PBEsol on HSE06 geometries run on alpha-aluminum(III) oxide (space group R-3c, No. 167), pair made of Ca on the Al site and the Al vacancy, q = -3, S = 1/2, approximately C1 symmetry finished: summed spin population Σρ(Al) = 0.01 electrons, summed spin population Σρ(Ca) = 0.01 electrons, summed spin population Σρ(O) = 0.98 electrons
r2SCAN on HSE06 geometries run on wurtzite aluminium nitride, pair made of Hf on the Al site and Sc on the Al site, q = 0, S = 1/2, approximately C1 symmetry finished: summed spin population Σρ(Al) = 0.16 electrons, summed spin population Σρ(Hf) = 0.27 electrons, summed spin population Σρ(N) = 0.27 electrons, summed spin population Σρ(Sc) = 0.30 electrons